PBEsol run on Mg2AsI (R3m) finished: C33 = 28.05 GPa, C44 = 5.61 GPa
PBE run on MoGaSi (P3212) finished: C33 = 414.9 GPa, C44 = 106.1 GPa
PBEsol run on hexagonal C2 Si1 Ta1 (P63mc) finished: C33 = 348.2 GPa, C44 = 69.46 GPa
r2SCAN+D3(BJ) run on hexagonal ordered In0.5Ga0.5Te (P-6m2) finished: C33 = 27.51 GPa, C44 = 7.10 GPa, VRH Poisson's ratio = 0.245
PBE+D3(BJ) run on trigonal I8 Pb1 Sn3 (P-3m1) finished: C33 = 19.06 GPa, C44 = 6.99 GPa, highest Gamma-point phonon wavenumber of the calculated cell = 134.8 cm-1, ΔE_mix vs. P-3m1 PbI2 and P-3m1 SnI2 = 0.299 meV per atom, VRH Poisson's ratio = 0.279
PBEsol run on trigonal ordered Al2.5Ga0.5N2P (P31m) finished: C33 = 268.7 GPa, C44 = 64.01 GPa, highest Gamma-point phonon wavenumber of the calculated cell = 722.7 cm-1, VRH Poisson's ratio = 0.274, hardness (Vickers, empirical estimate) = 11.19 GPa, polycrystalline P-wave velocity = 8.459 km s⁻¹
r²SCAN run on hexagonal As1 Br5 Mg4 (P-62m) finished: C33 = 72.20 GPa, C44 = 15.76 GPa, VRH Poisson's ratio = 0.352
PBE run on TiRuO4 (P-421m) finished: C33 = 311.0 GPa, C44 = 108.6 GPa, VRH Poisson's ratio = 0.324